Simulation summary

When La4Pd3PtY6 in P1 is calculated with PET-OMat-S (machine-learned potential), the incompressibility is 45 GPa.

When CdMg3Pd18Ta2 in I4mm is calculated with MACE-MPA-0 (machine-learned potential), the enthalpy of formation is -0.5 eV atom⁻¹.

When ZrHg in P4/mmm is calculated with MACE-MPA-0 (machine-learned potential), the elastic stiffness coefficient c44 is 65.83 GPa, the Poisson's ratio (Voigt–Reuss–Hill average) is 0.317, the aggregate compressional wave velocity VP is 3.679 km s⁻¹, the transverse elastic wave velocity in the polycrystal is 1.906 km s⁻¹ and the Debye temperature from elastic constants is 228.4 K.

When a niobium-on-zinc substitution in chalcopyrite zinc silicon diarsenide in I-42d (6.25% Nb-doped) is calculated with N12, the total magnetic moment per cell is 0.999 Bohr magnetons and the largest local magnetic moment (spin contribution) is 0.544 Bohr magnetons.

When AlAu4 (110) in I4/m (10.2-Å-thick slab) is calculated with DFT (PBEsol), the work function Φ is 5.2 eV.

When α-quartz germanium oxide in P3121 is calculated with HSE06 hybrid DFT (remark: doubtful: two programs disagree under PBEsol), the mean nearest-neighbour (NN) spacing is 1.736 angstrom and the mean separation ⟨d⟩ between oxygen and its 2 closest neighbors is 1.739 angstrom.

We ran TM on Se8Sn3Te in R-3m (remark: doubtful: it includes the strain energy of another functional's geometry) and found that its enthalpy of formation is -0.3 eV atom⁻¹.

We ran DFT-LDA on NpSb4Y3 in Pm-3m and found that its computed bandgap is 0.0 eV.

We ran HSE06 hybrid DFT on Ag3Al2Ga (010) in Pmmn (4.4-Å-thick slab) (remark: doubtful) and found that its work function Φ is 4.3 eV.

When an atomically thin sheet of GeSSe in Pmm2 (2 monolayers) is calculated with HISS, the computed direct band gap is 1.511 eV.

When a neutral tungsten-on-selenium antisite (next to 2 Mo and 1 V) in Mo2Se8VW in Pmm2 (simulation box of 24 atoms) is calculated with HSE06 hybrid DFT, the electronic density of states near the Fermi level (within about 0.4 eV) is 0.020 states/eV per atom.

When Ba4CuPdZn2 (11-20) in P-6m2 (6.7-Å-thick slab) is calculated with r2SCAN meta-GGA (remark: doubtful), the electronic density of states near the Fermi level (within about 0.2 eV) is 0.909 states/eV per atom.

When Al2As3In2Sb in Amm2 is calculated with r2SCAN meta-GGA, the enthalpy of formation is -0.4 eV atom⁻¹.

We ran r2SCAN meta-GGA on a palladium-on-platinum substitution in CoCu2Pt in P4mm (1 of 8 replaced) and found that its ΔE_sub is 0.2 eV.

When BaSr15 in P4/mmm is calculated with r2SCAN meta-GGA, the unit-cell parameter a is 6.163 angstrom and the c-axis lattice parameter is 24.16 angstrom.

When an antimony-on-tellurium substitution (next to 2 Nb and 1 V) in a sheet of Nb3Te8V (12.5% Sb-doped) is calculated with BEEF-vdW (remark: not the ground state), the electronic density of states near the Fermi level (within about 0.4 eV) is 0.629 states/eV per atom, the DOS spin polarization near EF is 9.57 %, the total magnetic moment per cell is 2.335 Bohr magnetons and the largest local magnetic moment (spin contribution) is 1.532 Bohr magnetons.